Compound & Space group & System & Method & Remark & Result \\
\hline
amorphous InGaZnO4 with 6.9 OH per nm² & - & surface Ga atom (bonded to 4 O, and to Cl of the adsorbate; 2.0 Å below the adsorbate-free surface's top heavy atom) beside reacted TaCl5 (split into Cl4Ta (on In and O) and Cl (on Ga)), coverage 0.86 per nm² & r2SCAN on r2SCAN+rVV10 geometries & one small patch, and a learned potential made the glass; the surface is metastable, as it has a lower form; other products may be lower & Bader charge of Ga (ground state) 1.88 e; Bader charge of Ga (with the core hole, counting its charge) 2.25 e \\
a regular Al-O bond near the interface of amorphous Al2O3 on amorphous SiO2 & - & 0.6 Å into the amorphous Al2O3 from interface 1, total charge 0, reaction: Al-O + H2O → Al-OH + H-O & r²SCAN & one path at one site in one model; the bonds that change differ from those named; an end point may not be fully relaxed; more than one step, with one saddle converged; the path dips below its end; not checked against measurements & reverse barrier 0.22 eV \\
CHF3 on an a-HfO2 surface with an OH density of 6.7 nm⁻² & - & associative (non-dissociative) adsorption at 0.84 nm⁻² & r2SCAN+rVV10 & one small patch, and a learned potential made the glass & shortest bond from adsorbate F to surface Hf 2.69 Å; largest change in C-F bond length on adsorption 0.023 Å; largest change in C-H bond length on adsorption -0.002 Å \\
the reaction HCOOH* → HCO* + OH* on Mo(110) precovered with 10.7 F per nm² & - & 1.12 nm² cell & r2SCAN+rVV10//rev-vdW-DF2 & the same calculation in rev-vdW-DF2 missed its lab check on clean surfaces' barriers; the layer has a lower arrangement that the search missed; the barrier may be too high, as the path starts above the reactants' lowest state; the layer rearranges into a higher form than its reference, and a lower one may exist & energy of the transition state less that on the clean surface, both relative to the gas 0.47 eV \\
the gas-phase reaction Mo(cyclo[CH2CHCHCHCHCHCH])(CO)2 + cyclo[NHSiH2NHSiH2] → MoH(cyclo[CH2CHCHCHCHCHCH])(cyclo[NSiH2NHSiH2])(CO)2 & - & second reactant: a molecular model of a silazane ring of two Si; surface modeled: silicon nitride & ωB97M-V//ωB97X-D3(BJ) & not checked against measurements; a structure keeps a stray imaginary mode & activation enthalpy at 298 K (from separated reactants, singlet path) 8.1 kJ/mol \\
an N vacancy near the interface of Si4O5N2 on Si(001) & - & 3.4 Å into the amorphous Si4O5N2 from interface 1, at a site bonded to 3 Si, Fermi level at the VBM of Si, against N2 molecules & HISS & one site in one model; the defect moves or rebonds away from this site; includes a wider rearrangement of the stack; not checked against measurements & formation energy (charge +1) 2.62 eV \\
Mo(NH)Br4 adsorbate on the mixed molybdenum/nitrogen termination of beta-Mo2N(001) & - & - & rev-vdW-DF2 & - & net Bader charge on the adsorbate -1.31 e; work function change on adsorption (one adsorbate per 1.08 nm²) 1.17 eV; highest harmonic wavenumber of the adsorbate 3357 cm-1 \\
amorphous SiO2 film surface with an areal OH density of 4.1/nm² & - & reaction O-H* + HfCpCl3 → O-Hf(C5H5)Cl2* + HCl (HfCpCl3 = trichloro(cyclopentadienyl)hafnium) at a full inhibitor layer of (dimethylamino)trimethylsilane (bound by SiMe3(NMe2) + H* → SiC3H9* + C2H7N; 2.8 per nm²), less one molecule per cell,, slab cell with a surface area of 1.45 nm² & r2SCAN+rVV10 & not checked against measurements; one patch of a glass that a learned potential made; the slab has a lower form & transition-state energy (relative to the separated reactants) 0.03 eV; activation barrier (from the adsorbed state) 0.78 eV; shift of the transition-state energy by the inhibitor (inhibited less uninhibited surface, each at its best site) 0.44 eV; reaction energy (from the separated reactants to the adsorbed products) -0.21 eV; reaction energy (from the separated reactants to the separated products) 0.08 eV \\
CH3CH2CH2CH2(ads) → CH3CH2CH2CH(ads) + H(ads) on the Rh(211) surface & - & - & harmonic transition-state theory on rev-vdW-DF2 & this method missed its lab check on barriers & log10 of the forward rate constant in s⁻¹ (200 °C) 10.6; log10 of the forward rate constant in s⁻¹ (300 °C) 11.1; log10 of the forward rate constant in s⁻¹ (400 °C) 11.4; log10 of the backward rate constant in s⁻¹ (300 °C, per site at unit coverages) 8.4 \\
Si(111) with one H on each top Si atom & - & etch step (*Si)GeH3 + HCl(g) → *SiH + GeH3Cl(g) (HCl breaking the last Ge-Si back bond), A = 1.15 nm² per surface cell & r2SCAN+rVV10 & - & length of the new Si-H bond in the product 1.50 Å \\
Cu_3 on Ru(0001)-(2×2)-O (0.25 ML, hcp sites) & - & unreacted on the surface & RPBE & the same calculation in r2SCAN+rVV10 missed its lab check & energy of the heaped or upright form less the flat-lying form 0.64 eV \\
zinc-blende AlP & F-43m & Zr on Al's site, with the pure elements as reservoirs & rev-vdW-DF2 with HSE06 band edges & not checked against measurements & formation energy with Fermi level in mid gap 0.75 eV; most stable charge with Fermi level in mid gap 1 e \\
Pca2₁ Hf0.5Zr0.5O2 with 3.12% Mg on cation sites, compensated by vacancies on 1.56% of O sites & - & (001) epitaxial film, biaxial strain of -3%, alloy modelled by one Zr16Hf15MgO63 SQS, spatially uniform switching via a tetragonal structure & LDA & the same calculation in r2SCAN+rVV10 missed its lab check; real films switch at far lower fields & intrinsic coercive field from the path's steepest slope (forward) 10.3 MV/cm; intrinsic coercive field from the path's steepest slope (backward) 9.2 MV/cm \\
reaction GeH(OH)3(g) + e⁻ → Ge(OH)3⁺(g) + H⁻(g) + e⁻ & - & - & r2SCAN-D4//ωB97X-D3(BJ) & not checked against measurements & thermochemical threshold energy at 0 K 10.45 eV \\
Ga-Zn-O in the amorphous phase (Ga:Zn at. ratio 1:5) & - & Ga atom (neighbours O at 1.82, 1.86, 1.86 and 1.91 Å; nearest metal Zn at 2.82 Å; 2.09 Å from the defect) at an O vacancy (charge +1; the missing O was bonded to 2 Ga and 1 Zn; nearest metals Ga at 1.6 Å, Zn at 1.8 Å, Ga at 2.1 Å, Zn at 3.4 Å and Zn at 3.4 Å) & r²SCAN & a learned potential made the glass; this form is never the stable one in HSE06 & net s spin on the atom (in its PAW sphere) -0.002 electrons; net p spin on the atom (in its PAW sphere) -0.002 electrons; net d spin on the atom (in its PAW sphere) 0.000 electrons \\
clean Co(0001) & - & HfCl4 adsorbed on a full inhibitor layer of aniline (bound by aniline → C6H6N* + ½ H2; 2.0 per nm²), less one molecule per cell,, slab cell with a surface area of 1.47 nm² & transition-state theory on rev-vdW-DF2//r2SCAN+rVV10 & not checked against measurements; with estimated vibrations & Arrhenius activation energy of molecular desorption (250 °C) 2.18 eV; log10 of the rate constant of molecular desorption in s⁻¹ (150 °C) -8.5; log10 of the rate constant of molecular desorption in s⁻¹ (250 °C) -3.5; log10 of the rate constant of molecular desorption in s⁻¹ (350 °C) -0.1 \\
stepped Ir(211) with one top-plane Ir atom replaced by Mo & - & - & BEEF-vdW on rescaled rev-vdW-DF2 geometries & the same calculation in rev-vdW-DF2 missed its lab check on pure metals & substitution energy (Mo taken from solid Mo, Ir returned to solid Ir) -0.44 eV; segregation energy (from the like site 4.6 Å deep, negative if this site is favored) 0.62 eV \\
isolated neutral Cd–La atom pair & - & lowest electronic state found, head-on collision, vs. center-of-mass energy & scalar-relativistic MP2 & not checked against measurements; less sure, as one determinant describes the pair poorly & distance of closest approach (at 3 eV) 2.217 Å \\
the Si adatom on Ru/Si-terminated Pnma Ru2Si(010) & - & ideal cut & r2SCAN + transition-state theory with r2SCAN vibrations & this method missed its lab check on pure metals' adatoms; this ideal face wouldn't be stable in equilibrium & log10 of the defect's own diffusion coefficient in cm²/s at 300 °C (across [100]) -15.3 \\
the gas-phase dissociative electron attachment e⁻ + HfCp2(NH2)2 → HfCp2(NH2) + NH2⁻ & - & - & ωB97M-V//ωB97X-D3(BJ) & not checked against measurements & thermochemical threshold energy at 0 K 3.08 eV \\
gas-phase reaction SnH3(OtBu) → SnH2(OtBu) + H & - & - & ωB97M-V//PBE0-D3(BJ) & - & bond dissociation enthalpy at 298 K 309.1 kJ/mol; Gibbs energy of reaction at 298 K and 1 bar 274 kJ/mol; Gibbs energy of reaction at 500 K and 1 bar 249 kJ/mol; Gibbs energy of reaction at 700 K and 1 bar 224 kJ/mol \\
TiSi2 & Cmcm & Ti excess of 0.2 at.% & PBEsol + transition-state theory with r2SCAN vibrations & the same calculation in r2SCAN missed its lab check on diffusion in compounds; leaves out a mechanism that could be faster; a lower path may exist & Arrhenius activation energy at 300 °C of the net-transport (not tracer) diffusivity of Ti (along b) 6.03 eV; log10 of the net-transport (not tracer) diffusivity of Ti in cm²/s at 100 °C (along b) -77.9; log10 of the net-transport (not tracer) diffusivity of Ti in cm²/s at 300 °C (along b) -49.5; log10 of the net-transport (not tracer) diffusivity of Ti in cm²/s at 400 °C (along b) -41.6 \\
HfF4 bulk phase & C2/c & etch reaction HfF4(s) + 4 H2(g) → HfH4(g) + 4 HF(g) & r2SCAN+rVV10 & - & overall reaction energy per atom removed 12.35 eV \\
GaN & - & Li in an interstitial position, defect charge +1, conc. 1E20 cm-3, w/o free-carrier scattering, directional avg. & r2SCAN + T-matrix and Boltzmann transport & this method missed its lab check on dopants that give free carriers; the defect's scattering is probably a little low & lattice thermal conductivity at 300 K (with only the defect's force-constant change, as if it had no mass) 164 W/(m K) \\